crystal, space group, expt., theory, result
Sn3TaSe2, P63/mmc, -, rev-vdW-DF2, volumetric mass density 7.64 g/cm^3; signed distance to the hull of all other phases (positive above) 29 meV per atom; total DOS at the Fermi energy 0.52 per eV per atom
bismuth sulfide, C2/m, "Bi2S3 (orthorhombic, Pnma): density = 6.78 g/cm³ (298 K)", r2SCAN+D4, volumetric mass density 6.24 g/cm^3; signed distance to the hull of all other phases (positive above) 57 meV per atom
Hf2As3Se, P4mm, -, r2SCAN+rVV10, volumetric mass density 9.65 g/cm^3; signed distance to the hull of all other phases (positive above) 56 meV per atom; cohesive energy of the solid 5.20 eV atom⁻¹; total DOS at the Fermi energy 0.17 per eV per atom
platinum monoboride, P-3m1, PtB (P63/mmc): density = 17.253 g/cm³ (X-ray), r2SCAN meta-GGA, volumetric mass density 14.73 g/cm^3; signed distance to the hull of all other phases (positive above) 9 meV per atom; cohesive energy of the solid 6.14 eV atom⁻¹; total DOS at the Fermi energy 0.08 per eV per atom
SrZnOSe, Cmcm, -, rev-vdW-DF2, volumetric mass density 5.43 g/cm^3; signed distance to the hull of all other phases (positive above) 74 meV per atom
Ni7Pt, Fm-3m, -, r2SCAN meta-GGA, volumetric mass density 11.15 g/cm^3; signed distance to the hull of all other phases (positive above) 10 meV per atom; cohesive energy of the solid 4.79 eV atom⁻¹; total DOS at the Fermi energy 1.08 per eV per atom
α-triphosphorus pentanitride, C2/c, "P3N5 (γ, Imm2): density = 3.65 g/cm³", r2SCAN meta-GGA, volumetric mass density 2.74 g/cm^3; signed distance to the hull of all other phases (positive above) -158 meV per atom; cohesive energy of the solid 4.68 eV atom⁻¹
K4AgTe3, I4/mcm, -, r2SCAN+rVV10, volumetric mass density 4.14 g/cm^3; signed distance to the hull of all other phases (positive above) -8 meV per atom; cohesive energy of the solid 2.80 eV atom⁻¹; total DOS at the Fermi energy 0.28 per eV per atom
NiBeSi, Pnma, -, r2SCAN meta-GGA, volumetric mass density 5.24 g/cm^3; cohesive energy of the solid 4.66 eV atom⁻¹; total DOS at the Fermi energy 0.137 per eV per atom
AlNOF4, Pmmn, -, r2SCAN+rVV10, volumetric mass density 2.89 g/cm^3; signed distance to the hull of all other phases (positive above) -28 meV per atom; cohesive energy of the solid 4.61 eV atom⁻¹
Ca6Pd3PtO12, P-1, -, r2SCAN meta-GGA, volumetric mass density 5.63 g/cm^3; signed distance to the hull of all other phases (positive above) 47 meV per atom; cohesive energy of the solid 4.99 eV atom⁻¹
BiMnGaO5, Pbam, -, r2SCAN+U, volumetric mass density 7.45 g/cm^3; signed distance to the hull of all other phases (positive above) -6 meV per atom
wurtzite cadmium sulfide, -, "density = 4.82 g/cm³ (300 K), cohesive energy = 131.6 kcal/mol", r2SCAN+rVV10, volumetric mass density 4.79 g/cm^3; signed distance to the hull of all other phases (positive above) -395 meV per atom; cohesive energy of the solid 2.99 eV atom⁻¹
silicon disulfide, P42/nmc, "SiS2 (Ibam): density = 2020 kg/m³ (298 K), cohesive energy = 4.21 eV per atom (heats of formation)", r2SCAN+rVV10, volumetric mass density 2.45 g/cm^3; signed distance to the hull of all other phases (positive above) 56 meV per atom; cohesive energy of the solid 4.35 eV atom⁻¹
C2H4B7N7, Pm, -, r2SCAN+rVV10, volumetric mass density 1.97 g/cm^3; signed distance to the hull of all other phases (positive above) 12 meV per atom; cohesive energy of the solid 6.16 eV atom⁻¹
Ba4Ca2LaAgHf8O24, Pm, -, r2SCAN meta-GGA, volumetric mass density 8.05 g/cm^3; signed distance to the hull of all other phases (positive above) 49 meV per atom; cohesive energy of the solid 6.97 eV atom⁻¹
Ti2NbCN2, P63mc, -, DFT (PBEsol), volumetric mass density 6.42 g/cm^3; signed distance to the hull of all other phases (positive above) 43 meV per atom; total DOS at the Fermi energy 0.49 per eV per atom
ScTi2Co2Sb3, Pmn21, -, r2SCAN+rVV10, volumetric mass density 6.89 g/cm^3; signed distance to the hull of all other phases (positive above) 68 meV per atom; cohesive energy of the solid 4.77 eV atom⁻¹
Ba2Mg4Bi3Sb, P3m1, -, r2SCAN meta-GGA, volumetric mass density 5.50 g/cm^3; signed distance to the hull of all other phases (positive above) 1 meV per atom; cohesive energy of the solid 2.87 eV atom⁻¹
Si3PON5, P21, -, r2SCAN meta-GGA, volumetric mass density 2.90 g/cm^3; signed distance to the hull of all other phases (positive above) 6 meV per atom; cohesive energy of the solid 5.73 eV atom⁻¹
MgAl2SiP4, Cm, -, r2SCAN meta-GGA, volumetric mass density 2.31 g/cm^3; signed distance to the hull of all other phases (positive above) 7 meV per atom; cohesive energy of the solid 4.02 eV atom⁻¹
rhombohedral cesium lead fluoride, -, CsPbF3 (Pm-3m): density = 6 g/cm³, r2SCAN+rVV10, volumetric mass density 6.15 g/cm^3; signed distance to the hull of all other phases (positive above) 8 meV per atom; cohesive energy of the solid 4.05 eV atom⁻¹
CsBaGaSnTe4, P21/c, -, r2SCAN+rVV10, volumetric mass density 5.14 g/cm^3; signed distance to the hull of all other phases (positive above) 79 meV per atom; cohesive energy of the solid 3.41 eV atom⁻¹
LiBaV2Si4O12, P21/m, -, r2SCAN+U, volumetric mass density 4.05 g/cm^3
Zr4S5, C2/m, -, r2SCAN meta-GGA, volumetric mass density 4.94 g/cm^3; signed distance to the hull of all other phases (positive above) 87 meV per atom; cohesive energy of the solid 5.95 eV atom⁻¹; total DOS at the Fermi energy 0.25 per eV per atom
CdZnTe2, I-42d, -, r2SCAN+rVV10, volumetric mass density 5.77 g/cm^3; signed distance to the hull of all other phases (positive above) 4 meV per atom; cohesive energy of the solid 2.53 eV atom⁻¹
HfTa3O6, R-3, -, r2SCAN meta-GGA, volumetric mass density 9.77 g/cm^3; cohesive energy of the solid 7.61 eV atom⁻¹
CaHf4TiCo4NiSb6, P3m1, -, r2SCAN meta-GGA, volumetric mass density 9.10 g/cm^3; signed distance to the hull of all other phases (positive above) 2 meV per atom; cohesive energy of the solid 4.91 eV atom⁻¹
CsCuGeTe3, C2221, -, r2SCAN+rVV10, volumetric mass density 5.27 g/cm^3; signed distance to the hull of all other phases (positive above) 44 meV per atom; cohesive energy of the solid 3.17 eV atom⁻¹
Sc3MgC, Pm-3m, -, r2SCAN meta-GGA, volumetric mass density 2.90 g/cm^3; signed distance to the hull of all other phases (positive above) -25 meV per atom; total DOS at the Fermi energy 0.49 per eV per atom
MgHf2ZrN4, P4/mmm, -, r2SCAN meta-GGA, volumetric mass density 9.61 g/cm^3; signed distance to the hull of all other phases (positive above) 4 meV per atom; cohesive energy of the solid 6.73 eV atom⁻¹; total DOS at the Fermi energy 0.15 per eV per atom
MgNiTe, F-43m, -, r2SCAN meta-GGA, volumetric mass density 6.29 g/cm^3; signed distance to the hull of all other phases (positive above) 217 meV per atom; cohesive energy of the solid 3.37 eV atom⁻¹; total DOS at the Fermi energy 0.01 per eV per atom